When a Zn atom (bonded to 4 O; 2.70 Å from the defect) at interstitial H (charge -1; as a hydroxyl; nearest metals Zn at 2.4 Å, Ga at 2.4 Å, Ga at 2.5 Å, In at 2.7 Å and Zn at 2.7 Å) in amorphous InGaZnO4 generated with a cooling rate of 270 K/ps is calculated with r2SCAN (remark: not checked against measurements; a learned potential made the glass; the structure isn't a minimum in HSE06; it may ionize in a larger cell; metals trap two of the electrons, and in HSE06 such forms are almost never as stable as charge +1; without the cell's charged background, about 0.2 eV higher per unit of positive charge; with the core hole its sign may differ), the Zn 1s binding energy shift without final-state effects, relative to the Zn average in the defect-free film is 0.46 eV and the initial-state Zn 1s core-level shift (CLS) from the same atom's binding energy in the pristine structure is -0.37 eV.